Computed values

bare Ru(0001), Cl atom (bonded to 3 Ru of the surface; one of 2 alike) of reacted SOCl2 (split into OS (on Ru) and 2 × Cl (on Ru)), coverage 0.99 per nm² by r²SCAN+rVV10 (remark: other products may be lower) → shortest bond length Cl-Ru (to the surface) 2.47 Å, longest bond length Cl-Ru (to the surface) 2.48 Å, height above the adsorbate-free surface's top heavy atom 1.9 Å